Computed values

## Ga₂UO₆ (No. 162), temperature: 300
Boltzmann equation in PBEsol results
average lattice thermal conductivity at 300 K (PBEsol): 12.5 W/m-K

## IrAsSe (P213)
Boltzmann equation in PBEsol results
average lattice thermal conductivity at 300 K (PBEsol): 28.2 W/m-K